With r2SCAN+rVV10 with HSE06 band edges, we obtain for cubic GaSb(110) with a tetragonal InGaSb2(100) [zincblende (110)] overlayer a hole barrier from the film into the substrate of 0.0979 eV and an electron barrier from the substrate into the film of -0.404 eV.
Calculations on the GaAs1−xSbx (x = 0.6875)/Al0.3125Ga0.6875As0.4375Sb0.5625 heterojunction, strained to InP (001) with HSE06 + SOC yield an electron barrier from the first layer into the second layer of 0.210 eV, a hole barrier from the first layer into the second layer of 0.265 eV, a theoretical E_g(first layer) of 0.652 eV and a theoretical E_g(second layer) of 1.13 eV.